- C₁₀H₂F₄O₂S in No. 2, 2 GPa: HSE06+D3(BJ) (remark: without LO-TO splitting) top optical phonon 3325 cm-1
- chalcopyrite CuGaS₂: r2SCAN mean electron mass 0.17 m_e; vs measured: electron mass 0.13 m_e (phase-shift-difference)
- BaFeNiP₂ in No. 22: optB88-vdW (remark: doubtful: it includes the strain energy of another functional's geometry) energy of formation -0.85 eV/atom
- MgZnO₂ in No. 8, under biaxial strain of +0.8% in the (001) plane: PBEsol+D3 hole mass (harmonic mean over directions) 0.874 m_e
- BaCaRuGaO₆ in No. 216: SevenNet-l3i5 (machine-learned potential) (remark: not the ground state; without LO-TO splitting) top optical phonon 728 cm-1
- Ag₄Sn in No. 166: HSE06 energy of formation 0.07 eV/atom
- MnPtAg₂ in No. 123, 2.5 GPa: optB88-vdW density of states within about 0.2 eV of the Fermi level 0.480 states/eV per atom, mean Fermi velocity 4.266 10⁵ m/s, spin polarisation near the Fermi level -52.45 %, largest spin moment on one atom 4.030 μB
- In2Fe2STe3 in P3m1: rev-vdW-DF2 volume 28.4 Å³/atom
- KTi₂PbO₆ in No. 15: WC density of states within about 0.4 eV of the Fermi level 0.207 states/eV per atom
- Co₄Al₃Ge in No. 47, under uniaxial strain of -2% in the [001] direction: PBEsol volume 11.3 Å³/atom
- Sc₂O₂Se in No. 164: SevenNet-l3i5 (machine-learned potential) volume 14.8 Å³/atom
- Ti7AlN2 in Fm-3m: PBEsol bulk modulus 174 GPa
- NbSn₂S₆ in No. 148: MS-B86bl (remark: doubtful: it includes the strain energy of another functional's geometry) energy of formation -0.45 eV/atom
- LiAgC₂ in No. 187, under biaxial strain of +3% in the (0001) plane: r2SCAN hole mass (harmonic mean over directions) 1.376 m_e, energy relative to the unstrained cell 4.494 meV/atom, mean in-plane stress, positive in tension 1.514 GPa
- Sn2Si3 in Imma, on the lattice of Ge2Si3: TM density of states within about 0.2 eV of the Fermi level 0.090 states/eV per atom
- Ge₂SSeTe₂ in No. 3, constrained to the Sn₂SSeTe₂ lattice: B1WC theoretical band gap 1.22 eV